Computed values

crystal; space group; case; theory; E_vac − E_CBM [eV]
monoclinic SrV3O8; C2/m, no. 12; (110) slab, 9.3 Å slab; LDA; 4.6
chalcopyrite GaAlAs2; I-42d, no. 122; (110) slab, 6.0 Å slab; LDA; 5.0
tetragonal Cs2MgSnTe4; I-42m, no. 121; (100) slab, 4.5 Å slab; PBEsol; 3.7
monoclinic CuSn2GaO4; C2/m, no. 12; (100) slab, 11.3 Å slab; r2SCAN+D3(BJ)-ATM; 3.3